BEEF-vdW predicts that monoclinic Fe2Pt [No. 12] has a magnetization M of 1.98 Bohr magnetons per atom.
PBEsol+DMFT gives Sc2Co3In [P63/mmc] a largest persistent d-electron local moment in the paramagnet of 0.575 Bohr magnetons, a largest instantaneous d-electron local moment of 1.534 Bohr magnetons and a quasiparticle mass enhancement of 1.817.
r2SCAN predicts that AgCu2BiF8 [I-4] (-2.4% uniaxial strain along [110]) has a calculated band gap of 0.00 eV.
rSCAN predicts that rhombohedral Al2O6BrCl [No. 160] (at the lattice parameters of Tl2O6BrCl) has a calculated minimum vertical band gap of 2.388 eV.